{"compound": "FeB4", "space_group": "Pnnm", "system": "(010) surface, 7.9 Å film", "method": "MACE-MPA-0 (machine-learned potential)", "surface energy [J/m2]": 3.09}
{"compound": "Zn3SSe2", "space_group": "P3m1", "system": "(11-20) surface, 4.0 Å film", "method": "DFT-PBEsol", "remark": "doubtful: it includes the strain energy of another functional's geometry", "surface energy [J/m2]": 0.43}
{"compound": "(11-20)-oriented delta′-NbN surface", "system": "film thickness 4.5 Å", "method": "DFT-r2SCAN", "surface energy [J/m2]": 2.78}
{"compound": "(11-20)-oriented trigonal Ga2PSb surface", "space_group": "P3m1", "system": "film thickness 6.2 Å", "method": "PW91", "remark": "doubtful: it includes the strain energy of another functional's geometry", "surface energy [J/m2]": 0.43}
{"compound": "WMoSi4", "space_group": "I41/amd", "system": "(001) surface, 15.6 Å film", "method": "DFT-PBE", "remark": "doubtful: it includes the strain energy of another functional's geometry", "surface energy [J/m2]": 2.44}
{"compound": "dhcp Co", "space_group": "P63/mmc", "system": "(0001) surface, 13.9 Å film", "method": "rSCAN", "remark": "doubtful: it includes the strain energy of another functional's geometry", "surface energy [J/m2]": 2.29, "observed": "Co (phase not stated): mean surface energy = 2.282 J/m² (high temperature, printed temperature unit doubtful)"}
{"compound": "(100)-oriented orthorhombic In2AsSb surface", "space_group": "Pmn21", "system": "film thickness 4.5 Å", "method": "DFT-PBE", "surface energy [J/m2]": 0.31}
{"compound": "(001)-oriented θ-Al2O3 surface", "system": "film thickness 22.0 Å", "method": "MACE-MPA-0+D3(BJ) (machine-learned potential)", "surface energy [J/m2]": 1.75, "observed": "Al2O3 (phase not stated): mean surface energy = 0.905 J/m² (face)"}
{"compound": "(11-20)-oriented trigonal CaZn2Sb2 surface", "space_group": "P-3m1", "system": "film thickness 8.8 Å", "method": "DFT-PBE", "remark": "doubtful: it includes the strain energy of another functional's geometry", "surface energy [J/m2]": 0.42}
{"compound": "(001)-oriented monoclinic Al4GeO8 surface", "space_group": "C2/m", "system": "film thickness 7.6 Å", "method": "LAK", "remark": "doubtful: it includes the strain energy of another functional's geometry", "surface energy [J/m2]": 1.54}
{"compound": "(11-20)-oriented rhombohedral NiPt surface", "space_group": "R-3m", "system": "film thickness 9.3 Å", "method": "MEAM (force field)", "surface energy [J/m2]": 2.10}
{"compound": "TiTaSi2", "space_group": "Immm", "system": "(100) surface, 8.9 Å film", "method": "PET-OMat-S (machine-learned potential)", "surface energy [J/m2]": 1.84}